First-principles data

At the PBE+D3(BJ) level, ordered W0.75Mo0.25Te2 [Pm] shows a near-Fermi-level density of states (DOS, window half-width ≈ 0.4 eV) of 0.316 states/eV per atom.

At the PBEsol level, Ti3TaSi8 [Cm] (uniaxial [010] strain of +3.6%) shows a near-Fermi-level density of states (DOS, window half-width ≈ 0.4 eV) of 0.342 states/eV per atom, an energy difference ΔE with respect to the unstrained lattice of 14.41 meV/atom and a uniaxial normal stress (compression negative) of 8.831 GPa.

At the LDA level, Ga2B4N3P3 [P3m1] shows a near-Fermi-level density of states (DOS, window half-width ≈ 0.4 eV) of 0.177 states/eV per atom.

According to r²SCAN, Hf3Zr2TiN6 [C2/m] (uniaxial [001] strain of +2.4%) has a near-Fermi-level density of states (DOS, window half-width ≈ 0.4 eV) of 0.318 states/eV per atom, an energy difference ΔE with respect to the unstrained lattice of 6.855 meV/atom and a uniaxial normal stress (compression negative) of 8.458 GPa.

At the r²SCAN level, TiNbC2 [Imma] shows a near-Fermi-level density of states (DOS, window half-width ≈ 0.4 eV) of 0.304 states/eV per atom and a ΔE relative to the R-3m configuration of 0.136 meV/atom.

At the PBE+D3(BJ) level, VW3S8 [Imm2] shows a near-Fermi-level density of states (DOS, window half-width ≈ 0.4 eV) of 0.237 states/eV per atom.

According to PBE+D3(BJ), WTe2 [Pmn21] (uniaxial ε_[010] = +2%, ε⊥ = 0) has a near-Fermi-level density of states (DOS, window half-width ≈ 0.4 eV) of 0.314 states/eV per atom, an energy difference ΔE with respect to the unstrained lattice of 5.081 meV/atom and a uniaxial normal stress (compression negative) of 3.267 GPa.

At the PBE level, hexagonal Mo5Si3 (remark: doubtful: the average over energy may be far from the value at the Fermi level itself, and can even change the other way) shows a near-Fermi-level density of states (DOS, window half-width ≈ 0.4 eV) of 0.829 states/eV per atom.